{"formula": "aqueous [Ga(C2O4)(OH)(H2O)3] complex", "case": "octahedral, singlet, ligand bound by 2 carboxyl O; ligand, in any protonation state: oxalate", "xc": "B3LYP-D4/C-PCM with no outer waters", "shortest bond length from Ga to the ligand's carboxyl O [Å]": 1.973, "longest bond length from Ga to the ligand's carboxyl O [Å]": 1.980, "bond length from Ga to hydroxide [Å]": 1.851, "shortest bond length from Ga to water [Å]": 2.081, "longest bond length from Ga to water [Å]": 2.100}